First-principles data

SevenNet-l3i5 (machine-learned potential) gives AlN2ScZr4 (P-6m2) a V/N of 17 Å^3/atom.